DFT results

* Co (Fm$\bar{3}$m, no. 225), bromine in an interstitial position (Br$_{\mathrm{i}}$), FM, alternative low-energy site, kick-out configuration with Br on an Co site and the displaced Co pushed out, Br with 9 Co neighbours, host Co off their lattice positions, 0.48 Å from the closest ideal Co site: RPBE ħω_min of the three Br normal modes (frozen host) 16 meV, Br LVM energy (middle of 3 modes, fixed host) 18 meV, highest vibrational mode energy ħω of Br (host atoms fixed) 26 meV
* IrAl (Pm-3m), Br trapped at a vacancy of Al, Br next to 8 Ir and 6 Al: r2SCAN (remark: the real crystal is probably full of vacancies, unlike this ideal one) ħω_min of the three Br normal modes (frozen host) 20 meV, Br LVM energy (middle of 3 modes, fixed host) 20 meV, highest vibrational mode energy ħω of Br (host atoms fixed) 20 meV
* tungsten carbide WC (P$\bar{6}$m2, no. 187), Br at a vacancy trap on the W sublattice, bromine with 6 C and 2 W in its coordination shell: r2SCAN ħω_min of the three Br normal modes (frozen host) 14 meV, Br LVM energy (middle of 3 modes, fixed host) 18 meV, highest vibrational mode energy ħω of Br (host atoms fixed) 22 meV